First-principles data

* KCdSbI5Br (space group #1): optB88-vdW electron effective mass 0.75 m_e
* ordered In0.4Al0.6N (space group #119): r²SCAN formation energy -0.9 eV/atom
* TaPt intermetallic (space group #51): r²SCAN mean Fermi velocity 4.051 10⁵ m/s
* Cs2Li2Cd2Te3Se (space group C2): PET-OMat-S (machine-learned potential) bulk modulus 18 GPa
* Ti2NbMo3N6 (titanium niobium molybdenum nitride) (space group #146): PET-OMat-S (machine-learned potential) elastic constant C44 216.7 GPa, Poisson's ratio (Hill average) 0.252, longitudinal speed of sound in a polycrystal 8.459 km/s, transverse speed of sound in a polycrystal 4.870 km/s, elastic Debye temperature 744.0 K
* MoRhCu2 intermetallic (space group #123): r²SCAN formation energy 0.3 eV/atom
* iron tetranitride (space group #2), under biaxial strain of -2% in the (001) plane: LDA calculated band gap 0.0 eV
* Al2WO6 (aluminum tungsten oxide) (space group #162), pressure: 5 GPa: HSE calculated band gap 3.9 eV
* Ti2Pt2GeSi (space group R3m): GGA-PBEsol formation energy -0.9 eV/atom
* HfPd2 (space group Fmmm): HISS density of states within about 0.4 eV of the Fermi level 0.410 states/eV per atom
* Na2YAsO4 (space group #10): vdW-DF2 lowest optical phonon at the zone centre (negative if imaginary) -245.7 cm⁻¹
* YGaAl2N4 (space group Pmm2): HSE volume 12 Å³/atom